{"formula": "ScAl", "sg": "Pm-3m, no. 221", "case": "Li in solid solution, Δμ_i ≤ 0 and vacancy E_f ≥ 0 as the only bounds on the rich limits, no limits from other compounds", "xc": "PBEsol on r²SCAN geometries", "remark": "the same calculation in r2SCAN missed its lab check; this route is in doubt", "equilibrium activation energy of diffusion by Sc vacancies, from its most stable site (Sc-rich) [eV]": 3.93, "equilibrium activation energy of diffusion by Al vacancies, from its most stable site (Sc-rich) [eV]": 3.38, "equilibrium activation energy of diffusion by Sc vacancies, from its most stable site (Al-rich) [eV]": 2.10, "equilibrium activation energy of diffusion by Al vacancies, from its most stable site (Al-rich) [eV]": 5.28}